{"formula": "bare Mo(110)", "case": "band of the symmetric Mo-Si stretch of SiH bonded to four Mo (one mode per cell) at the reacting site before the step SiH2* → SiH* + H* (earlier: SiH4 dissociates at its bond to H, then the fragment gives H to the face), 1.1 nm² cell", "xc": "GGA-PBEsol", "mean length of the stretching bonds [Å]": 2.592}
{"formula": "amorphous Ga-Zn oxide (Ga:Zn = 1:5)", "case": "O atom (bonded to 1 Ga and 3 Zn; 3.16 Å from the defect) at an O vacancy holding one H (charge -1; as H on metal; the missing O was bonded to 1 Ga and 3 Zn; nearest metals Ga at 1.6 Å, Zn at 1.7 Å, Zn at 2.1 Å, Zn at 2.2 Å and Zn at 3.0 Å)", "xc": "LAK on r2SCAN geometries", "remark": "such values missed their lab check; a learned potential made the glass; it may ionize in a larger cell; metals trap two of the electrons, and in HSE06 such forms are almost never as stable as charge +1", "quadrupole coupling C_Q of ¹⁷O [MHz]": -2.20}
{"formula": "monoclinic HfO2", "sg": "P21/c", "case": "Ca on Hf's site next to interstitial F, net spin 1 μB at charge -2 and 0 μB at charge -3, in a metastable form at charge -2", "xc": "HSE", "remark": "one charge is never the lowest (negative U); the host also self-traps holes; such energies were too low in their lab check", "vertical photoionization energy (hole release from charge -2) [eV]": 3.59}
{"formula": "hexagonal V₂AlC (vanadium aluminum carbide)", "sg": "No. 194", "case": "vacancy-assisted Mn migration, substitutional on the Al site, paired with V_Al", "xc": "optB86b-vdW on r2SCAN geometries", "magnetic moment of Mn (in the lowest state) [μB]": 2.91}
{"formula": "cubic RuTi", "sg": "No. 221", "case": "vacancy-assisted Sc migration, initial Sc substitution on the Ru sublattice with an Ru vacancy, most stable pair places Sc on a Ti site, chemical-potential bounds set by the pure elements or zero vacancy formation energy, no other compounds considered", "xc": "RPBE on r2SCAN geometries", "remark": "the same calculation in r2SCAN missed its lab check; a structure wasn't relaxed in its final electronic state; may not be converged with the cell's size; an upper bound; diffusion in real samples may be far faster", "activation energy of diffusion with equilibrium vacancies (Ru-rich) [eV]": 6.08, "activation energy of diffusion with equilibrium vacancies (Ti-rich) [eV]": 4.60}
{"formula": "interstitial Cu at the Σ5 (210)[001] symmetric tilt grain boundary in rock-salt TiN", "case": "energetically preferred site, 0.80 nm² of boundary area per solute atom", "xc": "r²SCAN", "shortest Cu-N distance from the solute [Å]": 1.89, "shortest Cu-Ti distance from the solute [Å]": 2.52, "Bader charge of the Cu solute [e]": -0.32, "Hirshfeld magnetic moment of the Cu solute [μB]": 0.00, "Voronoi volume of the Cu solute [Å³]": 14.5}
{"formula": "pristine monoclinic ZrO₂(1̄11)", "case": "N atom (in C2H6N; bonded to 2 C, and to Zr of the surface; N-C 1.43 to 1.45 Å, N-surface Zr 2.13 Å) of the adsorbed product of the step Hf(NMe2)3* → Hf(NMe2)2* + NMe2* (earlier: Hf(NMe2)4 dissociates at its bond to NMe2), adsorbed at a surface density of 0.75 × 10¹⁴ per cm²", "xc": "r2SCAN+rVV10", "remark": "the product may have lower forms", "height above the adsorbate-free surface's top heavy atom [Å]": 1.0}
{"formula": "AlHI* → AlI* + H* step on the (001) face of Al/Cu-terminated η2-CuAl, indexed with b < c < a", "xc": "rev-vdW-DF2", "Al-H distance in the transition state (breaking bond) [Å]": 2.64, "magnitude of the transition state's imaginary frequency (rigid slab) [cm-1]": 386, "net Bader charge on the adsorbate in the transition state [e]": -0.46, "zero-point correction to the forward barrier [eV]": -0.06}
{"formula": "cubic Si (silicon)", "sg": "No. 227", "case": "substitutional Bi on the Si site at the 90° Shockley partial dislocation, Burgers vector 1/6⟨112⟩, line along ⟨110⟩, glide plane (111), core structure: glide set, with the single-period reconstruction, one defect per 15.4 Å of line", "xc": "r²SCAN", "remark": "this method missed its lab check", "binding energy to the dislocation (positive if they attract, charge +1) [eV]": 0.48}
{"formula": "reaction HfCp2(NH)Cl* → HfCp2Cl* + NH* on Hf/N-terminated HfN(100)", "xc": "r2SCAN+rVV10//rev-vdW-DF2", "remark": "this method puts whole depositions too far uphill", "reaction energy (each species adsorbed separately) [eV]": 0.90}
{"formula": "reaction Si(CH₃)₃(N(C(CH₃)(NCH₃))(CH₃))* → Si(CH₃)₂(N(C(CH₃)(NCH₃))(CH₃))* + CH₃* on Ni(111)", "xc": "RPBE//rev-vdW-DF2", "remark": "not checked against measurements", "reaction energy (each species adsorbed separately) [eV]": -0.79}
{"formula": "first intermediate along the Si–N bond-breaking pathway for Si(NH₂)₃-NH₂ (SiN_x cluster model) + H₃PO₄ in water", "case": "4 further explicit waters, etchant at 1 mol/L, associative path; at this point: adduct", "xc": "B3LYP-D4/C-PCM", "Si-N distance (bond to the leaving group) [Å]": 1.711, "Si-O distance (new bond) [Å]": 1.864, "angle between the new bond and the bond to the leaving group [degrees]": 90}
{"formula": "OH/H-terminated Ge(100)-(2×1) (one of each per dimer, all OH on the same side of the dimer row)", "case": "band of the antisymmetric N-C stretch of CH3 bonded to N (3 modes per cell) at the reacting site after the step O-H* + Hf(NMe2)4 → O-Hf(NMe2)3* + HNMe2, lateral cell size 1.3 nm²", "xc": "GGA-PBEsol", "remark": "another conformer than in r2SCAN+rVV10; the product may have lower forms", "mean length of the stretching bonds [Å]": 1.448}
{"formula": "the aqueous cleavage of the Sc-O bond of ScF2(H2O)-OSc(OH)2(H2O) (a cluster model of Sc2O3) by F⁻", "case": "3 further explicit waters, etchant at 1 mol/L, a path on which the metal first binds the new group", "xc": "LC-ωPBE-D3(BJ)/SMD//B3LYP-D4", "remark": "this method missed its lab check; the change with temperature is unreliable; the metal has fewer neighbors than in many solids, so may react far more easily than its film; the metal may hold too few waters; ωB97M-V's barriers on metals are below measured ones; forms with a further bridge, which can be much lower, were left out", "log10 of the Eyring rate per bond in s⁻¹ (80 °C, 1 mol/L of etchant)": 5.6}
{"formula": "wurtzite gallium nitride", "case": "defect pair of a Mn-on-Ga substitution and a P-on-N substitution, charge +1, spin 3/2, about Cs symmetry, nucleus: Ga with 4 N at 1.92 to 1.98 Å, 2.89 Å from the atom with the most spin, mean of 2 alike", "xc": "HSE", "remark": "the isotropic part lacks core polarization", "isotropic ⁶⁹Ga hyperfine coupling a [MHz]": 14.4, "axial ⁶⁹Ga hyperfine coupling b (A∥ = a + 2b) [MHz]": 1.08}
{"formula": "W", "sg": "Im-3m", "case": "(12 5 5) surface, unreconstructed, vicinal to (211)", "xc": "r2SCAN+rVV10 on rescaled PBEsol geometries", "remark": "not checked against measurements; run without spin, though a magnetic state lies lower", "surface energy [J/m²]": 4.25}
{"formula": "the reaction Ni(PF3)* → Ni* + PF3* on Ni-terminated δ-Ni2Si(100) (axes b < a < c) precovered with 15.3 Si per nm²", "case": "1.05 nm² cell", "xc": "RPBE//rev-vdW-DF2", "remark": "it binds differently on the clean surface; the clean surface's value is doubtful", "energy of the transition state less that on the clean surface, both relative to the gas [eV]": 0.40}
{"formula": "amorphous indium gallium oxide with an atomic In:Ga ratio of 2:1", "case": "In atom (bonded to 5 O; 2.52 Å from the defect) at interstitial H (charge -1; as a hydroxyl; nearest metals Ga at 2.4 Å, In at 2.5 Å, In at 2.6 Å, In at 2.6 Å and In at 2.9 Å)", "xc": "r²SCAN", "remark": "such values missed their lab check, which had only other elements; a learned potential made the glass; it may ionize in a larger cell; metals trap two of the electrons, and in HSE06 such forms are almost never as stable as charge +1", "quadrupole coupling C_Q of ¹¹⁵In [MHz]": 190, "field-gradient asymmetry η": 0.39}
{"formula": "monoclinic ordered In₀.₁₂₅Al₀.₈₇₅N", "sg": "No. 8", "case": "Sr-on-Al substitution, chemically ordered alloy, 2a site, 4 N neighbors, mean bond length 1.91 Å", "xc": "HSE", "remark": "not checked against measurements", "highest stable charge [e]": 1, "lowest stable charge [e]": -1}
{"formula": "third transition state in the aqueous cleavage of the Si-Si bond of Si(SiH3)2F-SiH3 (a cluster model of silicon) by F⁻ with NH4⁺", "case": "3 further explicit waters, etchant at 1 mol/L, its parts already together, associative path; at this point: Si-O forms and H transfer", "xc": "B3LYP-D4/C-PCM", "Si-Si distance (bond to the leaving group) [Å]": 4.527, "magnitude of the imaginary frequency [cm-1]": 326, "Si-O distance (forming bond) [Å]": 2.116, "angle between the forming bond and the bond to the leaving group [degrees]": 37}
{"formula": "gaseous c-C4F8O", "case": "name: octafluorotetrahydrofuran", "xc": "binary-encounter-Bethe (BEB) theory on G0W0 levels//ωB97X-D3(BJ)", "remark": "not checked against measurements", "total electron-impact ionization cross section at 200 eV [Å²]": 14.7, "total electron-impact ionization cross section at 500 eV [Å²]": 9.85, "total electron-impact ionization cross section at 1000 eV [Å²]": 6.31}
{"formula": "hydroxyl-terminated α-Al₂O₃(0001) (15.3 μ-OH/nm²)", "case": "band of the O-H stretch of OH bonded to Hf (one mode per cell) at the reacting site after the step O-H* + O-Hf(OH)3* → (O)2Hf(OH)2* + H2O (earlier: HfCl4 binds at O-H and loses Cl as HCl, then H2O replaces the grafted group's Cl with OH, releasing HCl (three times)), lateral cell size 1.4 nm²", "xc": "GGA-PBEsol", "remark": "the product may have lower forms", "mean length of the stretching bonds [Å]": 0.969}
{"formula": "an adlayer of acac on Al/Ru-terminated RuAl(110)", "case": "1.77 nm² cell, acac: acetylacetonate", "xc": "RPBE//rev-vdW-DF2", "remark": "not checked against measurements; a forced packing, past saturation", "mean formation energy per adsorbate (3.9 per nm², against CH4(g), H2O(g) and H2(g)) [eV]": 7.45}
{"formula": "tetragonal (P42/nmc) HfO2 with Y on 6.25% of the cation sites and compensating vacancies on 1.56% of the O sites", "case": "clamped to the polar phase's (001) plane at -1% biaxial strain, in its own lowest orientation, one quasi-random Hf30Y2O63 cell", "xc": "HSE06 on r2SCAN+rVV10 geometries", "remark": "not checked against measurements", "highest filled level relative to the polar Pca21 film's (aligned at the anions) [eV]": -0.08, "lowest empty level relative to the polar Pca21 film's (aligned at the anions) [eV]": 1.02}
{"formula": "bare β-Si3N4(0001)", "case": "reaction H2O → OH* + H* (dissociative adsorption), 1.50 nm² cell", "xc": "RPBE//r2SCAN+rVV10", "remark": "not checked against measurements", "reaction energy (from the separated reactants to the product, at the best site found) [eV]": -3.36}
{"formula": "2×1-reconstructed Si₀.₅Ge₀.₅(100) surface, one Cl per dimer atom", "case": "etch step (*Ge)2(*SiCl)GeCl + Cl(g) → Ge-Cl-Si, with the radical bridging the two atoms whose bond has parted (Cl• breaking the Ge-Si dimer bond, from the Ge side), one Ge whose initial neighbour distances are Cl 2.16, Ge 2.44, Ge 2.45, Si 2.47 Å, in a 1.22 nm² cell", "xc": "HSE06-D3(BJ)//r2SCAN+rVV10", "remark": "not checked against measurements; its electronic state is in doubt; one random arrangement of the alloy; other bonds change too; without the halogen atom's spin-orbit coupling", "reaction energy (from the separated reactants to the product) [eV]": -1.40}
{"formula": "rutile (titanium dioxide)", "case": "Pt-on-Ti substitution, charge +1, spin 1/2, about C1 symmetry, nucleus: O with 1 Pt at 1.97 Å and 2 Ti at 1.97 to 1.99 Å, 3.87 Å from the atom with the most spin", "xc": "HSE", "principal ¹⁷O hyperfine value (smallest in size) [MHz]": 7.21, "principal ¹⁷O hyperfine value (middle in size) [MHz]": 10.7, "principal ¹⁷O hyperfine value (largest in size) [MHz]": -32.3, "core-polarization part of the isotropic ¹⁷O hyperfine coupling [MHz]": 10.1}
{"formula": "elementary step cyclo[CH(SiCl)CHCHCHCH]* → C5H5* + SiCl* on HfSi(210) (Si termination, cell axes b < c < a)", "xc": "rev-vdW-DF2", "remark": "the saddle has no imaginary mode on a rigid slab", "Si-C distance in the transition state (breaking bond) [Å]": 2.08, "net Bader charge on the adsorbate in the transition state [e]": -0.81, "zero-point correction to the forward barrier [eV]": -0.03}
{"formula": "interstitial H near the interface of SiO2 on Si(111)", "case": "2.0 Å into the amorphous SiO2 from interface 1, bonded to 1 O at charge +1, bonded to 1 Si at charge -1", "xc": "HSE", "remark": "one site in one model", "net spin moment (charge state +1) [μB]": 0.00, "length of the H atom's shortest bond, to O (charge state +1) [Å]": 0.972, "intrinsic atomic orbital (IAO) charge of the H atom (charge state +1) [e]": 0.43}
{"formula": "monoclinic AlAu", "sg": "No. 11", "case": "C at a vacancy of Au near Au on Al's site, replacing one 2e Al atom whose nearest neighbor is Au at 2.59 Å, cell with β = 92°", "xc": "RPBE", "remark": "not checked against measurements; may depend on the cell's size", "formation energy relative to that of interstitial C next to a vacancy of Al, vacancy on the 2e Al site whose nearest neighbor is Au at 2.59 Å [eV]": -0.72}
{"formula": "ordered Hf₀.₅Zr₀.₅O₂", "sg": "No. 7", "case": "defect pair of a Mg-on-Hf substitution and a W-on-Hf substitution, polar orthorhombic phase, Hf and Zr in alternate (001) planes, charge -1, spin 1/2, about C1 symmetry, nucleus: Mg with 6 O at 2.07 to 2.26 Å, part of the defect, 3.64 Å from the atom with the most spin", "xc": "r2SCAN on HSE06 geometries", "net spin on the atom (in its Voronoi cell) [electrons]": 0.000}
{"formula": "cubic HfC (hafnium carbide)", "sg": "No. 225", "case": "Sn solute, element-rich limits at μ_i = μ_i(pure element) or where a vacancy formation energy reaches zero, other compounds neglected", "xc": "r²SCAN", "remark": "this method missed its lab check", "equilibrium activation energy of diffusion by C vacancies, from its most stable site (Hf-rich) [eV]": 3.78, "equilibrium activation energy of diffusion by C vacancies, from its most stable site (C-rich) [eV]": 8.11}